Computed values

## beta-silicon nitride(0001), slab thickness = 5.9 Å
GGA-PBE results
average nearest-neighbor distance ⟨d_NN⟩: 1.669 Å
slab thickness between the outermost nuclei: 4.854 Å
minimum interatomic distance: 1.616 Å

## ScAl2N3 in Immm, neutral Al vacancy, 30-atom cell
r²SCAN results
remark: doubtful: the moment doesn't fit the electron count, so bands are partly filled on this k-mesh
net spin magnetization integrated over the cell: 1.875 μ_B
largest single-site spin moment (m_max): 0.387 μ_B

## gallium selenide, silicon on the gallium site (SiGa) in a sheet, substitution level 1/18
GGA-PBEsol results
remark: doubtful
vacuum work function: 3.8 eV

## scandium aluminum nitride (Sc₂AlN₃), (001) slab, t ≈ 13 Å, outermost Sc atoms replaced with In
AM05 results
CBM depth below vacuum: 3.0 eV